Computed values

formula & space group & case & method & remark & result \\
\hline
ScVSiGe & #26 & - & DFT-PBEsol & - & density of states within about 0.2 eV of the Fermi level 0.403 states/eV per atom \\
delta-AuSn & P63/mmc & - & DFT-PBE & - & density of states within about 0.2 eV of the Fermi level 0.315 states/eV per atom; mean Fermi velocity 11.42 10⁵ m/s \\
NbW$_2$Mo & #44 & - & rev-vdW-DF2 & - & density of states within about 0.2 eV of the Fermi level 0.432 states/eV per atom; mean Fermi velocity 7.562 10⁵ m/s \\
TaMoN$_2$ & #164 & (10$\bar{1}$0) surface plane, 7.5 Å slab & DFT-PBEsol & - & density of states within about 0.2 eV of the Fermi level 0.419 states/eV per atom \\
Ru & - & - & r2SCAN+SOC & - & density of states within about 0.2 eV of the Fermi level 0.776 states/eV per atom; mean Fermi velocity 6.765 10⁵ m/s \\
D019 WIr$_3$ & - & (0001) surface plane, 4.4 Å slab & DFT-r2SCAN & doubtful & density of states within about 0.2 eV of the Fermi level 1.129 states/eV per atom \\
Fe2P2S3Se3 & Cm & sheet, 1 layer & DFT (LDA) & - & density of states within about 0.2 eV of the Fermi level 0.649 states/eV per atom; spin polarisation near the Fermi level -64.33 %; largest spin moment on one atom 3.195 μB \\
ZrSe$_2$ & #194 & free-standing 2D crystal, 5-layer & DFT-PBE & doubtful & density of states within about 0.2 eV of the Fermi level 0.202 states/eV per atom \\
gamma-TiCu & #129 & - & PW91 & - & density of states within about 0.2 eV of the Fermi level 0.617 states/eV per atom; mean Fermi velocity 3.875 10⁵ m/s \\
AlSb & #166 & free-standing 2D crystal, 2-layer & r2SCAN+D4 & - & density of states within about 0.2 eV of the Fermi level 0.475 states/eV per atom \\
MoMn & Cmmm & - & DFT-PBEsol & - & density of states within about 0.2 eV of the Fermi level 0.982 states/eV per atom; mean Fermi velocity 4.311 10⁵ m/s; spin polarisation near the Fermi level 39.72 %; largest spin moment on one atom 1.520 μB \\
orthorhombic PtSi & #62 & (001) surface plane, 8.9 Å slab & DFT-PBE & - & density of states within about 0.2 eV of the Fermi level 0.439 states/eV per atom \\
TiNbSi$_4$ & #38 & - & DFT-PBEsol & - & density of states within about 0.2 eV of the Fermi level 0.417 states/eV per atom \\
PbSi$_7$ & #160 & (11$\bar{2}$0) surface plane, 3.9 Å slab & r2SCAN+SOC & - & density of states within about 0.2 eV of the Fermi level 0.301 states/eV per atom \\
Ta$_2$Co & #140 & (101) surface plane, 7.7 Å slab & revPBE & - & density of states within about 0.2 eV of the Fermi level 1.125 states/eV per atom \\
CaNiZnP$_2$ & #119 & - & PBE+rVV10L & - & density of states within about 0.2 eV of the Fermi level 0.451 states/eV per atom \\
TiRuSi & - & (001) slab, roughly 7 angstroms thick, using the ordered phase's crystallographic axes, outermost silicon atoms replaced by aluminum & DFT-PBE & - & density of states within about 0.2 eV of the Fermi level 0.825 states/eV per atom \\
CrN & P-6m2 & (11-20) surface, 6.7 Å film & r2SCAN+rVV10 & - & density of states within about 0.2 eV of the Fermi level 0.889 states/eV per atom \\
ordered Hf$_{0.5}$Ti$_{0.5}$Si$_2$ & #13 & (001) surface plane, 6.0 Å slab & DFT-PBEsol & - & density of states within about 0.2 eV of the Fermi level 0.642 states/eV per atom \\
Nb2V2CN3 & Cm & (010) surface, 6.1 Å film & DFT-r2SCAN & - & density of states within about 0.2 eV of the Fermi level 0.511 states/eV per atom \\
rutile OsO$_2$ & - & (001) surface plane, 6.4 Å slab & DFT (LDA) & - & density of states within about 0.2 eV of the Fermi level 0.501 states/eV per atom \\
TaW3 & Fm-3m & - & DFT (LDA) & - & density of states within about 0.2 eV of the Fermi level 0.385 states/eV per atom; mean Fermi velocity 8.028 10⁵ m/s \\
ordered W$_{0.8}$Mo$_{0.2}$ & #69 & (010) surface plane, 6.8 Å slab & DFT-PBE & - & density of states within about 0.2 eV of the Fermi level 0.942 states/eV per atom \\
HfN & #194 & (10$\bar{1}$0) surface plane, 8.1 Å slab & DFT-PBEsol & - & density of states within about 0.2 eV of the Fermi level 0.325 states/eV per atom \\